DFT results

## free pair of neutral sulfur and arsenic atoms, lowest state found, impact parameter b = 0, vs. Ecm
scalar-relativistic LDA results
remark: not checked against measurements
distance of closest approach at 1 eV: 1.551 Å
distance of closest approach at 3 eV: 1.506 Å
distance of closest approach at 10 eV: 1.395 Å
distance of closest approach at 30 eV: 1.222 Å
distance of closest approach at 100 eV: 0.962 Å
distance of closest approach at 300 eV: 0.719 Å

## wurtzite GaN (space group P63mc), Al on Ga's site next to interstitial H, charge -1, atom: Ga with 1 H at 1.84 Å and 4 N at 1.97 to 2.03 Å, 1.8 Å from the defect
HSE06 ΔSCF on r2SCAN geometries results
remark: such values missed their lab check, which had only other elements
ΔEB(Ga 2p) relative to the perfect crystal: -0.69 eV

## gas-phase reaction Al(nPr)Cl2 → AlHCl2 + propene
r2SCAN-D4//PBE0-D3(BJ) results
remark: the same calculation in ωB97M-V missed its lab check; the saddle lies below the separated products
ΔH‡_298K for a single step: 117.7 kJ/mol

## wurtzite AlN with La on 16.7% of the cation sites, with the dopants confined to every second basal plane, stress-free, Al40La8N48 cell, uniform polarization reversal through the layered hexagonal structure
r2SCAN+rVV10 results
anion switching displacement relative to the cations (mean): 1.249 Å
mean effective charge of an anion over its switching displacement: -2.91 e